{"compound": "N_O in a-InGaZnO4 (cooling rate 270 K/ps)", "system": "first coordination shell of the O site before defect formation: Ga 1.84 Å, Zn 1.98 Å, Zn 2.15 Å, In 2.20 Å", "method": "DD-PBE0", "remark": "a learned potential made the glass; not checked against measurements, and a related check on crystals missed; one site in one model", "transition level (+/-) below Ec [eV]": 1.60, "transition level (+/-) above Ev [eV]": 1.91}
{"compound": "N on O's site in amorphous In-Ga-Zn oxide (In:Ga:Zn = 1:2:1)", "system": "at an O site originally bonded to Ga at 1.84 Å, Zn at 1.92 Å, In at 2.10 Å", "method": "DD-PBE0", "remark": "a learned potential made the glass; not checked against measurements, and a related check on crystals missed; a single hole may be bound too weakly; one site in one model", "donor ionization energy (+/0) [eV]": 2.13, "donor level (+/0) above Ev [eV]": 1.75}
{"compound": "interstitial H in amorphous In-Ga oxide (In:Ga = 1:1)", "system": "180-atom sample no. 2", "method": "DD-PBE0", "remark": "a learned potential made the glass; not checked against measurements", "energy below the CB edge at which the formation energies of the most stable +1 site and the most stable -1 site cross (hydride only for charge -1) [eV]": -0.67, "thermodynamic (+1/-1) level measured downwards from the conduction band minimum, with the site optimized separately for each charge state [eV]": -0.50}
{"compound": "H interstitial in amorphous Ga-Zn-O (Ga:Zn = 5:1)", "system": "simulation cell of 174 atoms, sample ID 4", "method": "HSE06 (relaxed in HSE06)", "remark": "a learned potential made the glass; not checked against measurements; the RPA puts such levels lower in energy", "energy below the CB edge at which the formation energies of the most stable +1 site and the most stable -1 site cross (hydride only for charge -1) [eV]": -0.33, "thermodynamic (+1/-1) level measured downwards from the conduction band minimum, with the site optimized separately for each charge state [eV]": -0.30}